formula & system & method & remark & Fermi-level-independent charge state within the band gap of Si [e] \\
\hline
Si dangling bond (backed by three O) with P in place of the Si near the interface of SiO2 on Si(001) & 3.1 Å into the amorphous SiO2 from interface 1 & DFT (r2SCAN) & one site in one model; shallow levels aren't counted & 0.00 \\
oxygen vacancy near the interface of silicon (001) with Si4O5N2 & 0.6 Å into the Si from interface 2, at a site bonded to 2 Si & HISS & one site in one model; shallow levels aren't counted; a nearby site is lower; a lower state of another sort isn't counted & 0.00 \\
an N vacancy with added H near the interface of Si3N4 on Si(001) & 0.1 Å into the Si from interface 1 & DFT (r2SCAN) & one site in one model; shallow levels aren't counted; includes a wider rearrangement of the stack & 0.00 \\
O vacancy near the interfaces of HfO2 over SiO2 on Si(001) & 2.2 Å into the amorphous SiO2 from interface 1, the upper (001) face of Si against SiO2, at a site bonded to 2 Si & hybrid DFT (HSE06) & one site in one model; shallow levels aren't counted & 0.00 \\
interstitial hydrogen near the HfO2/Si(001) heterointerface & 0.3 Å into the Si from interface 1, the upper (001) face of Si against HfO2, bonded to 1 O at charge +1, bonded to 2 Hf at charge -1 & hybrid DFT (HSE06) & one site in one model; shallow levels aren't counted; its depth differs with its charge & 1 \\